Calculated properties

Compound; Space group; Method; Result
F3 N3 O2 Zr4; P1, No. 1; HSE06 hybrid DFT; calculated lowest direct bandgap 3.97 eV
Ba2 Bi1 Sb2; Immm, No. 71; r²SCAN+rVV10; "width of the photon-energy range with indefinite permittivity 0.39 eV; chroma in the L*a*b* color space 2; color coordinate L* 74; a* (CIE 1976 L*a*b*) 2; b* -2; lowest plasma energy Ep over electric-field directions 0.94 eV"
CdSnTeO6; P312; r2SCAN meta-GGA; formation enthalpy -1.42 eV atom⁻¹
As1 Se1 Sn2; P4/mmm, No. 123; DFT (PBEsol); calculated energy gap 0.00 eV